DFT results

| Compound | Case | Method | Remark | Classical capture barrier from the configuration-coordinate curves (electron capture at charge +1) [eV] |
|---|---|---|---|---|
| hexagonal gallium nitride | Ca-H pair (Ca(Ga)–H(i)), net spin 1 μB at charge +1 and 0 μB at charge 0 | DFT-HSE06 | such barriers missed their lab check, and real ones can be far lower | 2.40 |